Simulation summary

- interface of AlxGa1−xAs (x = 0.25) with GaAs, pseudomorphic on GaAs(001): HSE06 + SOC ΔE_c (GaAs relative to Al0.25Ga0.75As) -0.174 eV, ΔE_v (Al0.25Ga0.75As relative to GaAs) -0.145 eV, theoretical band gap E_g of Al0.25Ga0.75As 1.623 eV, theoretical band gap E_g of GaAs 1.304 eV [measured: the interface of Al0.25Ga0.75As with GaAs: valence band offset 90 meV (GaAs's edge is the higher, superlattice, extrapolated to zero pressure, low temperature, photoluminescence under pressure); the interface of GaAs with Al0.25Ga0.75As: conduction band offset 0.2 eV (in size, approximate composition)]
- interface of InAs1−xPx (x = 0.1875) with InAs1−xPx (x = 0.875), pseudomorphic on InAs0.8125P0.1875(110): HSE06 + SOC ΔE_c (InAs0.125P0.875 relative to InAs0.8125P0.1875) 0.182 eV, ΔE_v (InAs0.8125P0.1875 relative to InAs0.125P0.875) 0.213 eV, theoretical band gap E_g of InAs0.8125P0.1875 0.484 eV, theoretical band gap E_g of InAs0.125P0.875 0.880 eV
- interface of SrHfxTi1−xO3 (x = 0.5) with AgNbO3, pseudomorphic on KTa0.75Nb0.25O3(001): a dielectric-dependent hybrid + SOC (remark: this method failed a lab check: barrier for electrons) ΔE_c (AgNbO3 relative to SrHf0.5Ti0.5O3) -1.454 eV
- interface of YScO3 with KxNa1−xTaO3 (x = 0.5), pseudomorphic on K0.5Na0.5TaO3(001): a dielectric-dependent hybrid + SOC (remark: this method failed a lab check: barrier for electrons) ΔE_c (K0.5Na0.5TaO3 relative to YScO3) -2.923 eV